DFT results

PBEsol run on HgMg2SeTe2 (I-4m2, #119) finished: formation energy = -0.7 eV per atom
PBEsol run on Ga4Al3As7 (R3m), R3m order with 29% unlike pairs finished: formation energy = -0.4 eV per atom
PET-OMat-S (machine-learned potential) run on ordered GeS0.4Se0.6 (R-3m, #166) finished: formation energy = -0.2 eV per atom
PBEsol run on ScNbC2 (R-3m) finished: formation energy = -0.7 eV per atom
PBEsol run on B2NSb (R3m, #160) finished: formation energy = 0.7 eV per atom
LDA run on Al2RhIr (P4/mmm, #123) finished: formation energy = -1.0 eV per atom
PBEsol run on InAgLa2Sb4 (P-4m2, #115) finished: formation energy = -0.7 eV per atom
SevenNet-l3i5 (machine-learned potential) run on SnCdO2 (P21/m, #11) (remark: doubtful: it includes the strain energy of another functional's geometry) finished: formation energy = -1.1 eV per atom